## wurtzite-type AlN with scandium on 16.7% of the cation sites, segregated to every second (0001) plane, stress-free, Al40Sc8N48 cell, single domain
r2SCAN+rVV10 results
piezoelectric constant d33: 9.0 pm/V
piezoelectric constant d31: -3.5 pm/V
piezoelectric constant d15: -2.8 pm/V
piezoelectric constant d33,f of a clamped film (along c): 6.07 pm/V